Calculated properties

When barium silver aluminum sulfide (Ba2AgAlS4) (space group No. 2) is calculated with r²SCAN+rVV10, the energy of formation is -1.7 eV/atom. We ran PBE on calcium nickel oxide (Ca3NiO4) (space group No. 221) and found that its energy of formation is -2.3 eV/atom. We ran PBE+U on cesium vanadium oxide (CsVO2) (space group No. 62) and found that its energy of formation is -2.1 eV/atom. We ran PBE0 on cesium bismuth fluoride (CsBiF6) (space group No. 148) and found that its energy of formation is -2.3 eV/atom. We ran r²SCAN+rVV10 on cesium lanthanum cadmium telluride (CsLaCdTe3) (space group No. 63) and found that its energy of formation is -1.4 eV/atom. When potassium barium tin telluride (K2BaSnTe4) (space group No. 121) is calculated with r²SCAN+rVV10, the energy of formation is -1.2 eV/atom. We ran r2SCAN on WTeO5 (space group P21) and found that its energy of formation is -1.8 eV/atom. When the Pm-Pd-Bi compound PmPd6Bi (space group No. 225) is calculated with PBEsol, the energy of formation is -0.5 eV/atom.